First-principles data

compound  case  functional  remark  quadrupole coupling C_Q of ¹⁷O [MHz]  field-gradient asymmetry η
melt-quenched amorphous InGaZnO$_{4}$ (quench rate 3 K/ps)  O atom (bonded to 2 In and 1 Ga; 3.17 Å from the defect) at interstitial H (charge +1; as a hydroxyl; nearest metals Ga at 2.5 Å, Ga at 2.5 Å, In at 2.7 Å, In at 2.7 Å and In at 3.0 Å)  r²SCAN  such values missed their lab check; a learned potential made the glass  5.68  0.31